e + Te(CF3)2 → CF3 + Te(CF3)+ + 2e (dissociative ionization, gas phase) by CCSD(T)//ωB97X-D3(BJ) (remark: not checked against measurements) -> thermochemical threshold E_th(0 K) 11.37 eV
gas-phase dissociative electron attachment e⁻ + YCl2(NEt2) → YCl(NEt2)⁻ (rearranged) + Cl by B2GP-PLYP-D3(BJ)//ωB97X-D3(BJ) (remark: not checked against measurements) -> thermochemical threshold E_th(0 K) 4.43 eV
gas-phase dissociative ionization e⁻ + MnCp(CO)(NCMe) → MnCp(CO)⁺ + MeCN + 2 e⁻, NCMe: acetonitrile by B2GP-PLYP-D3(BJ)//ωB97X-D3(BJ) (remark: not checked against measurements; a ground state's spin is unsure; spin-contaminated) -> thermochemical threshold E_th(0 K) 6.45 eV
gas-phase dissociative electron attachment e⁻ + Fe(cod) → Fe⁻ + cod, cod: 1,5-cyclooctadiene by B2GP-PLYP-D3(BJ)//ωB97X-D3(BJ) (remark: not checked against measurements) -> thermochemical threshold E_th(0 K) 0.37 eV
gas-phase dissociative ionization e⁻ + As(NEt2)2(OH) → As(NEt2)(OH)⁺ + NEt2 + 2 e⁻ by r2SCAN-D4//ωB97X-D3(BJ) (remark: not checked against measurements) -> thermochemical threshold E_th(0 K) 8.31 eV
gas-phase dissociative electron attachment e⁻ + LaPhCl2 → LaCl2 + Ph⁻ by PBE0-D3(BJ)//ωB97X-D3(BJ) (remark: not checked against measurements) -> thermochemical threshold E_th(0 K) 2.35 eV
the gas-phase ion-pair formation e⁻ + ZnCl(NC4H8) → Zn(NC4H8)⁺ + Cl⁻ + e⁻, ligand: pyrrolidino by CCSD(T)//ωB97X-D3(BJ) (remark: not checked against measurements) -> thermochemical threshold E_th(0 K) 8.27 eV
gas-phase dissociative electron attachment e⁻ + MnCp(CO)2(NCMe) → Mn(CO)2(NCMe)⁻ + Cp, NCMe: acetonitrile by ωB97M-V//ωB97X-D3(BJ) (remark: not checked against measurements; the double hybrid and the other functionals disagree; a ground state's spin is unsure; spin-contaminated) -> thermochemical threshold E_th(0 K) 2.47 eV
gas-phase dissociative electron attachment e⁻ + W(CO)4(PMe3) → W(CO)3(PMe3)⁻ + CO by PBE0-D3(BJ)//ωB97X-D3(BJ) (remark: not checked against measurements) -> thermochemical threshold E_th(0 K) 0.77 eV
gas-phase dissociative ionization e⁻ + CrO2H(NMe2) → Cr(O)H(NMe2) + O⁺ + 2 e⁻ by ωB97M-V//ωB97X-D3(BJ) (remark: not checked against measurements; unsure, as CCSD(T) disagrees; the double hybrid and the other functionals disagree) -> thermochemical threshold E_th(0 K) 18.62 eV
gas-phase ion-pair formation e⁻ + NbO(OH)(OiPr)2 → Nb(OH)(OiPr)2⁺ + O⁻ + e⁻ by B2GP-PLYP-D3(BJ)//ωB97X-D3(BJ) (remark: not checked against measurements) -> thermochemical threshold E_th(0 K) 12.09 eV
gas-phase dissociative ionization e⁻ + InMe2(NMe2) → InMe2 + NMe2⁺ (rearranged) + 2 e⁻ by PBE0-D3(BJ)//ωB97X-D3(BJ) (remark: not checked against measurements) -> thermochemical threshold E_th(0 K) 8.42 eV